Calculations on tetragonal Al2InVSr2S8 [P-42m, tetragonal] with PBEsol yield a calculated band gap Eg of 0.25 eV. With MVS, we obtain for C6H4S4 [P-1] a calculated band gap Eg of 2.00 eV. With rev-vdW-DF2, we obtain for monoclinic TaZr2Te6 [C2/m, monoclinic] ([100], [010] shear strain component = +4.5%) a calculated band gap Eg of 0.00 eV. Calculations on cubic CdUCa2O6 [Fm-3m, cubic] with PBE0-1/3 yield a calculated band gap Eg of 5.28 eV. With DD-RSH-CAM, we obtain for rhombohedral MgCaLi2Cl6 [R3, rhombohedral] a calculated band gap Eg of 8.86 eV. Calculations on orthorhombic Zn2AuLaSi [Imm2, orthorhombic] (uniaxial strain ∥ [100]: -1.2%) with r2SCAN yield a calculated band gap Eg of 0.00 eV. With HSE06, we obtain for cubic PbKF3 [Pm-3m, cubic] a calculated band gap Eg of 3.58 eV. With HSE12s, we obtain for a 2D form of Ge2SeTe (uniaxially strained by +1.5% along a shortest lattice vector) a calculated band gap Eg of 0.87 eV.